| compound | space group | system | functional | result | experimental value |
|---|---|---|---|---|---|
| BiTeBr | P3m1, No. 156 | start: r²SCAN | G0W0 from r2SCAN | min. E_g^dir (G0W0, r2SCAN start) 1.95 eV; r2SCAN-based G0W0 direct–fundamental gap difference 0.02 eV | smallest direct gap = 0.59 eV (absorption edge) |
| KTlSe2 | I4/mcm, No. 140 | - | PBE | magnetization M 0.00 μB per atom | - |
| inverse spinel NiCo2O4 | Imma, No. 74 | - | r²SCAN | mean atomic volume 9.2 Å³ per atom | - |
| CsCr2F6 | C2, No. 5 | - | r2SCAN+U | largest local moment 3.09 μ_B; magnetization 0.00 T; energy of the lowest non-ferromagnetic order relative to the ferromagnetic state -4 meV per magnetic atom | - |
| Ca3WO6 | R-3, No. 148 | - | r2SCAN+U | heat of formation -3.06 eV per atom | Ca3WO6 (P21/c): formation enthalpy = -2930.5 kJ/mol (298 K) |
| BaNiF4 | Cmc21 | - | r2SCAN+U fit to orders | magnon bandwidth from energy mapping 31 meV; Curie-Weiss temperature from energy mapping -124 K; magnon velocity from energy mapping 15.5 km/s; MFA antiferromagnetic transition temperature T_N by energy-mapping analysis 120 K | - |
| KFeO3 | Fd-3m, No. 227 | - | r2SCAN+U | mean atomic volume 12.4 Å³ per atom | - |
| ordered Sr0.5Ca0.5PSe3 | R3, No. 146 | - | HSE06 | computed VBM–CBM gap 3.37 eV | - |
| InNbO3 | Fd-3m, No. 227 | - | r²SCAN | density ρ 5.74 g/cm^3; cohesive energy (E_coh) 5.75 eV per atom; density of states at the Fermi level 0.048 per eV per atom | - |
| Na2ThF6 | P321 | - | DD-r2SCANH with spin-orbit coupling | computed VBM–CBM gap 12.26 eV | - |
| RuPt2Al3 | P-3m1 | - | r²SCAN | heat of formation -0.94 eV per atom | - |
| Cd3B2O4F4 | C2, No. 5 | - | HSE06 | computed VBM–CBM gap 4.70 eV | - |
| costibite CoSbS | - | - | r²SCAN | S-p fraction of N(E_F) 17 % | - |
| 2H-LiNbSe2 | P63/mmc, No. 194 | - | HSE06 | computed VBM–CBM gap 1.12 eV | - |
| stannite-type CuMn2InSe4 | I-42m | - | r²SCAN | density ρ 5.08 g/cm^3; E_hull (compound itself excluded from the hull) 5 meV atom⁻¹; cohesive energy (E_coh) 3.60 eV per atom | - |
| MnIr4Zn2Sn | P4/mmm, No. 123 | - | r²SCAN | magnetization M 0.00 μB per atom | - |